DFT results

When thermal ALD of Rh on Rh(211) from Rh(acetylacetonate)(CO)₂, followed by H₂ (doses: 10 Pa for 2 s then 100 Pa for 10 s, with 5 s purges, acac: acetylacetonate) is calculated with a mean-field microkinetic model on RPBE//rev-vdW-DF2 (worse than guessing on published processes) (remark: this model missed its lab check; every site acts as a step edge in the model; the precursor already loosens a ligand as it lands; the model has no sink for the precursor's carbon, so any that stays limits growth; saturation is unsure, as dense layers rebuild the surface; self-limited growth), the net Rh growth per cycle (200 °C) is 3.2 atoms/nm², the net Rh growth per cycle (300 °C) is 2.8 atoms/nm² and the net Rh growth per cycle (400 °C) is 2.6 atoms/nm².